Calculated properties

According to r²SCAN+rVV10//rev-vdW-DF2, an adlayer of CuCp on Al/Cu-terminated θ-CuAl2(101) (in-plane cell area 1.41 nm²) (remark: not checked against measurements; at best metastable in rev-vdW-DF2; lies above a mixture of thinner and denser layers in rev-vdW-DF2) has an average formation energy per adsorbed species at 2.1 per square nanometre, referred to solid copper and the gases CH4 and H2 of 5.95 eV.

At the DFT-PBEsol level, polar orthorhombic (Pca21) HfO2 with Y on 3.12% of the cation sites and V on 3.12% of the cation sites (stress-free, one quasi-random Hf30YVO64 cell) (remark: not checked against measurements) shows a B_H of 193 GPa and a VRH shear modulus of 102 GPa.

At the HISS level, N on O's site in rhombohedral LaAlO3 [R-3c] (net spin 0 μB at charge +3 and 1 μB at charge +2, in a metastable form at charge +3) (remark: a lower electronic state was found; one charge is never the lowest (negative U); one vibration describes it poorly; such values missed their lab check) shows a S (q = +3, from the q = +2 geometry) of 31, an effective harmonic phonon energy of the q = +3 potential energy curve in the +3/+2 configuration coordinate diagram of 58 meV and an effective harmonic phonon energy of the q = +2 potential energy curve in the +3/+2 configuration coordinate diagram of 36 meV.

At the r²SCAN + T-matrix level, a Zr-for-Ge substitution in zinc-blende GeSi (ordered approximant, charge state 0, Zr in its relaxed off-site position) (remark: not checked against measurements; the real, disordered material conducts heat much less well) shows a ν_res, lowest resonant scattering frequency of phonons, sharp or broad, from phase shifts of 2.4 THz.

At the DFT (r2SCAN) level, N on O's site with added H near the interface of amorphous SiO2 on amorphous InGaZnO4 (1.3 Å into the amorphous SiO2 from interface 1) (remark: one site in one model; not checked against measurements) shows an E_B, positive when bound, relative to interstitial H 4.1 Å deep in amorphous SiO2, E_F = E_VBM of amorphous InGaZnO4 of 1.19 eV, an E_b(H) referenced to H interstitial 4.1 Å inside a-SiO2, bound > 0, E_F = midgap of a-InGaZnO4 of 1.94 eV and an E_B, positive when bound, relative to interstitial H 4.1 Å deep in amorphous SiO2, E_F = E_CBM of amorphous InGaZnO4 of 2.28 eV.

According to DFT (r2SCAN), a Zn atom (bonded to 4 O; 3.89 Å from the defect) at an O vacancy with one H 2.1 Å away (charge -1; as H on metal; the missing O was bonded to 2 Ga and 1 Zn; the metals nearest to the vacant site are Ga at 1.4 Å, Ga at 1.4 Å, Zn at 2.1 Å, In at 3.1 Å and Zn at 3.1 Å) in amorphous In-Ga-Zn oxide (In:Ga:Zn = 1:1:2) (remark: such values missed their lab check; a learned potential made the glass; metals trap two of the electrons, and in HSE06 such forms are almost never as stable as charge +1; the sign means little, as η is near 1) has a C_Q(⁶⁷Zn) of -17.4 MHz and an electric-field-gradient (EFG) asymmetry η of 0.95.

According to DD-RSH-CAM, vanadium (V, which isn't a vacancy) on Li's site in ferroelectric LiTaO3 [R3c] (remark: this charge state isn't settled) has a d_NN(V–O) at q = +4 of 1.73 Å, a V dopant offset from the lattice site at q = +4 of 0.16 Å, a d_NN(V–O) at q = +3 of 1.78 Å, a V dopant offset from the lattice site at q = +3 of 0.22 Å, a d_NN(V–O) at q = +2 of 2.00 Å and a V dopant offset from the lattice site at q = +2 of 0.17 Å.

At the HISS level, an Al-for-Si substitution complexed with a N vacancy in beta-silicon nitride (N site, CN = 3 (Si), d_avg = 1.74 Å, M = 1 μB (q = -1), 0 μB (q = -2)) (remark: the pair isn't bound at some charges; this method missed its lab check) shows a (1−/2−) CTL above the VBM of 4.51 eV and a (1−/2−) CTL below the CBM of 2.12 eV.

At the DFT (r2SCAN) level, an O atom (bonded to 3 In and 1 Zn; 3.82 Å from the defect) at an O vacancy holding one H (charge -1; as H on metal; the missing O was bonded to 1 In and 3 Zn; nearest metals Zn at 1.9 Å, Zn at 2.1 Å, Zn at 2.1 Å, In at 2.2 Å and Zn at 3.1 Å) in amorphous In-Zn oxide (In:Zn = 1:3) (remark: such values missed their lab check; a learned potential made the glass; it may ionize in a larger cell; metals trap two of the electrons, and in HSE06 such forms are almost never as stable as charge +1) shows a NQCC C_Q for ¹⁷O of 4.08 MHz and an electric-field-gradient (EFG) asymmetry η of 0.11.

According to DFT (r2SCAN), a Ga atom (bonded to 4 O; 3.97 Å from the defect) at interstitial H (charge -1; as a hydroxyl; nearest metals Ga at 2.3 Å, Ga at 2.5 Å, In at 2.5 Å, Ga at 2.9 Å and In at 3.0 Å) in amorphous In-Ga oxide (In:Ga = 1:2) (remark: such values missed their lab check; a learned potential made the glass; metals trap two of the electrons, and in HSE06 such forms are almost never as stable as charge +1; includes a lasting rearrangement of the glass) has a ⁷¹Ga QCC (C_Q) of 14.4 MHz and an electric-field-gradient (EFG) asymmetry η of 0.71.

At the DFT-PBEsol level, a random distribution of silicon vacancies in Ni2Si (dinickel silicide) [Pnma, no. 62] (36% of Si sites or 12.0 defects per 100 total sites, initial magnetic moments parallel) (remark: the lattice partly rebuilt itself on relaxing; not fully relaxed) shows a mean absolute value of the on-site magnetic moments m_i of 0.00 μB and a maximum absolute atomic magnetic moment of 0.08 μB.

At the DD-PBE0 on HSE06 geometries level, Bi on Si's site next to C on Si's site in diamond cubic Si [Fd-3m] (charge 0, spin 1/2, about C3v symmetry, nucleus: Si with 4 Si at 2.35 to 2.36 Å, 3.45 Å from the atom with the most spin, mean of 3 alike) shows a net unpaired spin inside the atomic Voronoi polyhedron of 0.013 electrons.

At the harmonic transition-state theory on rev-vdW-DF2 level, bond scission in HCOOH* to give HCO* and OH* on Mo(110) with a pre-existing CH2CHCH2 adlayer of density 2.7 nm⁻² (in-plane cell area 1.12 nm²) (remark: this method missed its lab check on clean surfaces' barriers) shows a log10 k_f(200 °C) in s⁻¹ of 10.3, a log10 k_f(300 °C) in s⁻¹ of 10.9 and a log10 k_f(400 °C) in s⁻¹ of 11.3.

At the PBEsol ΔSCF on r²SCAN+rVV10 geometries level, a surface Zn atom (bonded to 3 O, and to O of the adsorbate; 1.4 Å below the adsorbate-free surface's top heavy atom) beside the adsorbed product of the step O-GaMe2* + H2O → O-GaMe(OH)* + CH4 (earlier: GaMe3 binds at O-H and loses Me as CH4) on hydroxylated wurtzite ZnO(0001), with 5.6 bridging OH per nm² (coverage 0.92 per nm²) (remark: its lab check passed, but had no case like this; the slab has an unscreened polarization field; the slab's own field lowers the top's lines by roughly 0.2 eV against the substrate's; its calibration, in a metal, may not carry over; the product may have lower forms) shows a Zn 2p3/2 binding energy (referenced to the vacuum level of the adsorbate-free surface, calibrated to one measured line) of 1024.01 eV.

At the r²SCAN on HSE06 geometries level, Ta on Ga's site in zinc-blende GaP [F-43m] (charge 0, spin 1, about Td symmetry, nucleus: P with 4 Ga at 2.35 to 2.36 Å, 5.96 Å from the atom with the most spin, mean of 12 alike) shows a net unpaired spin inside the atomic Voronoi polyhedron of 0.006 electrons.

According to r²SCAN+rVV10, the band of the up-and-down vibration of H bonded to three Ir (mixed with the in-plane vibration of H bonded to three Ir; one mode per cell) at the reacting site before the step SiH3* → SiH2* + H* (earlier: SiH4 dissociates at its bond to H) on Ir(111) with no preadsorbed species (in-plane cell area of 1.0 nm²) (remark: not checked against measurements; one H had left the Si atom beforehand, which the equation doesn't show) has an IR intensity per cell from the dynamic dipole normal to the surface of 0.4 km/mol.